DFT results

Ir(CH2CHCH) on Al/Ir-terminated IrAl(110) with 5.9 preadsorbed Al(CH3) per nm² (A = 1.02 nm²) was studied in rev-vdW-DF2 (remark: the layer rearranges into a higher form than its reference, and a lower one may exist; an adsorbed state may be short-lived), where its shortest adsorbate-to-substrate Ir–Al bond distance equals 2.44 Å, its nearest-neighbor distance from adsorbate Ir to surface Ir equals 2.82 Å, its shortest adsorbate-to-substrate C–Ir bond distance equals 2.05 Å, its maximum Ir–C bond distance in the adsorbate equals 2.21 Å, its maximum C–H bond distance in the adsorbate equals 1.10 Å and its longest C–C bond in the adsorbed species equals 1.44 Å.